r2SCAN+rVV10 predicts that amorphous Se$_{0.85}$Ge$_{0.1}$Ga$_{0.05}$ (remark: a learned potential made the glass; its conductivities tend to be high) has a glass-limit thermal conductivity at 300 K from Cahill's formula of 0.24 W/(m K), a Cahill minimum lattice thermal conductivity κ$_{min}$ at high temperature of 0.24 W/(m K), a longitudinal sound velocity of 2.06 km/s and a v$_T$ of 1.12 km/s. r2SCAN+rVV10 predicts that amorphous Hf82Ta18 oxide (remark: a learned potential made the glass) has a glass-limit thermal conductivity at 300 K from Cahill's formula of 0.88 W/(m K), a Cahill minimum lattice thermal conductivity κ$_{min}$ at high temperature of 0.97 W/(m K), a longitudinal sound velocity of 4.57 km/s and a v$_T$ of 2.38 km/s. r2SCAN+rVV10 predicts that amorphous Zr55Ta31Nb7Ti7 oxide (remark: a learned potential made the glass) has a glass-limit thermal conductivity at 300 K from Cahill's formula of 0.94 W/(m K), a Cahill minimum lattice thermal conductivity κ$_{min}$ at high temperature of 1.1 W/(m K), a longitudinal sound velocity of 5.13 km/s and a v$_T$ of 2.60 km/s. r2SCAN+rVV10 gives amorphous Se$_{0.5}$Sb$_{0.31}$As$_{0.19}$ (remark: a learned potential made the glass; its conductivities tend to be high) a glass-limit thermal conductivity at 300 K from Cahill's formula of 0.26 W/(m K), a Cahill minimum lattice thermal conductivity κ$_{min}$ at high temperature of 0.26 W/(m K), a longitudinal sound velocity of 2.23 km/s and a v$_T$ of 1.17 km/s.